DFT results

We ran harmonic transition-state theory on r2SCAN+rVV10//rev-vdW-DF2 on the surface reaction SiH4(ads) + Cl(ads) → SiH3(ads) + HCl(ads) on W(110) (remark: the same calculation in rev-vdW-DF2 missed its lab check on barriers; only an estimate, as no saddle converged) and found that its log10 of the forward rate constant in s⁻¹ (200 °C, per site at unit coverages) is -10.6, its log10 of the forward rate constant in s⁻¹ (300 °C, per site at unit coverages) is -6.2, its log10 of the forward rate constant in s⁻¹ (400 °C, per site at unit coverages) is -3.1 and its log10 of the backward rate constant in s⁻¹ (300 °C, per site at unit coverages) is 11.8.